First-principles data

the Sc-Pd-Pt-Cu compound Sc4PdPtCu2 (R-3m) was studied in r²SCAN, where its ε_2 at 3 eV excluding the intraband (Drude) term equals 4.9 and its ε_2 at 5 eV excluding the intraband (Drude) term equals 10.